| compound | space group | case | theory | remark | result |
|---|---|---|---|---|---|
| A15 Mo3Ir | - | Pt substitutional on Ir, 1-in-8 replacement | PET-MAD-S 1.6 (machine-learned potential) | - | substitutional energy -0.02 eV |
| IrCo2 | P-6m2 | - | PBEsol | not the ground state | formation enthalpy 0.07 eV/atom |
| (010) Y3C surface | Immm | film thickness 7.4 Å | HSE06 | - | calculated electronic band gap 0.00 eV |
| BaSr2TeS2 | Cc | - | PBEsol | - | volume per atom 31.5 Å^3/atom |